First-principles data

Task: estimate the band alignment in G0W0 (on r2SCAN's bands) result for the ZnHfN2(11-20) surface in P3m1 (against: water) (remark: a learned potential puts a cut that couldn't be used 0.16 J/m² lower).
Answer: CBM energy above the H⁺/H₂ redox level at pH 7 (G₀W₀) 2.33 eV, E(O2/H2O) − E_VBM (G0W0, pH 7) -0.17 eV and limiting driving force for water splitting at pH 7 on the most stable surface (G0W0) -0.17 eV

Q: What does band alignment in G0W0 (on r2SCAN's bands) give for the NaAlTe2(1 0 1) surface in I-42d (against: water) (remark: from the mean of two faces 0.4 eV apart; about 0.4 eV more on a face of like energy)?
A: The CBM energy above the H⁺/H₂ redox level at pH 7 (G₀W₀) is 1.11 eV.

Task: estimate the band alignment in G0W0 (on r2SCAN's bands) result for the Sr2BiAlO6(1 1 0) surface in P21/c (against: water) (remark: from the mean of two faces 1.9 eV apart; about 1.7 eV less on a face of like energy; a learned potential puts a cut that couldn't be used 0.31 J/m² lower).
Answer: CBM energy above the H⁺/H₂ redox level at pH 7 (G₀W₀) 0.53 eV and limiting driving force for water splitting at pH 7 on the most stable surface (G0W0) 0.53 eV